DFT results

Crystal & Space group & Functional & Maximum zone-centre phonon frequency ω$_{max}$ of the modelled cell [cm-1] & Formation energy referenced to the C2/c phases of AlBiS$_2$ and GaBiS$_2$ [meV/atom] \\
\hline
AlGaBi$_2$S$_4$ & C2/m & MACE-MPA-0 (machine-learned potential) & 358.4 & 0.749 \\